Calculated properties

Al3NP2 (space group P63mc); PBEsol+D3(BJ) (remark: doubtful: it includes the strain energy of another functional's geometry); formation energy: -0.56 eV/atom